C14 WBe2(0001) (P63/mmc) | DFT (r2SCAN) | γ_surf 3.2 J/m^2
ordered CuTe0.5S0.5(100) (Pca21) | DFT (r2SCAN) | γ_surf 0.3 J/m^2
Ti4CO5(100) (C2/m) | DFT (r2SCAN) | γ_surf 0.8 J/m^2
triclinic Mn4Al11(012) | DFT (r2SCAN) | γ_surf 1.5 J/m^2
Al2IrO6(010) (Pnnm) | DFT (r2SCAN) | γ_surf 1.0 J/m^2
MnZnGa(10-12) (P63/mmc) | DFT (r2SCAN) | γ_surf 1.0 J/m^2
ZnSnAsP (I212121), (011) surface | r²SCAN+rVV10 | γ_surf 0.9 J/m^2
Ca2GaSbS5(111) (Pnma) | r²SCAN+rVV10 | γ_surf 0.4 J/m^2
RuN(111) (F-43m) | DFT (r2SCAN) | γ_surf 1.0 J/m^2
CdGeN2(100) (Pna21) | r²SCAN+rVV10 | γ_surf 1.7 J/m^2
CuP2(111) (P21/c) | DFT (r2SCAN) | γ_surf 0.8 J/m^2
CuSbSe(001) (Pmn21) | r²SCAN+rVV10 | γ_surf 0.6 J/m^2
Th3GeSi(110) (Cmmm) | DFT (r2SCAN) | γ_surf 1.4 J/m^2
TlSr2CaCu2O7 (P4/mmm), (103) surface | DFT (r2SCAN) | γ_surf 1.1 J/m^2
behierite (TaBO4), (112) slab | DFT (r2SCAN) | γ_surf 1.1 J/m^2
AgSbTe(210) (Pnma) | r²SCAN+rVV10 | γ_surf 0.4 J/m^2
LiGaGe-type LiZnSb(10-11) | DFT (r2SCAN) | γ_surf 0.6 J/m^2
C15 CaPt2(100) (Fd-3m) | DFT (r2SCAN) | γ_surf 1.4 J/m^2
rock-salt PaN(111) | DFT (r2SCAN) | γ_surf 2.2 J/m^2
alpha-SrAl2O4(001) | DFT (r2SCAN) | γ_surf 1.3 J/m^2
Cr3MnAl2(102) (P4mm) | DFT (r2SCAN) | γ_surf 1.9 J/m^2
Zr2NiAl3(21-31) (R-3m) | DFT (r2SCAN) | γ_surf 2.0 J/m^2
tetragonal CaTiO3 perovskite(112) | DFT (r2SCAN) | γ_surf 1.2 J/m^2
K5Te3(321) (I4/m) | DFT (r2SCAN) | γ_surf 0.3 J/m^2
NaNpO4(010) (Cmmm) | DFT (r2SCAN) | γ_surf 0.2 J/m^2
C18S2F10(-111) (P-1) | r²SCAN+D4 | γ_surf 0.1 J/m^2
B3 MgTe(211) | DFT (r2SCAN) | γ_surf 0.5 J/m^2
Li2CuSb(111) (F-43m) | r²SCAN+rVV10 | γ_surf 0.7 J/m^2
MgZr2O5(001) (C2/c) | DFT (r2SCAN) (remark: may be polar) | γ_surf 1.9 J/m^2
Hg3Te2Br2(312) (I213) | r²SCAN+rVV10 (remark: perhaps lowered by a distortion) | γ_surf 0.4 J/m^2
P4O7Se (P21/c), (210) surface | r²SCAN+rVV10 | γ_surf 0.2 J/m^2
rutile TiO2 (P42/mnm), (100) surface | r²SCAN+U+rVV10 | γ_surf 1.2 J/m^2 [observed: TiO2 (rutile, P42/mnm): mean surface energy 2.2 J/m² (anhydrous surface)]